Simulation summary

Calculations on the Cu_Pt defect in A15 V3Pt (1 out of 8) with WC yield a density of states within about 0.4 eV of the Fermi level of 1.242 states/eV per atom.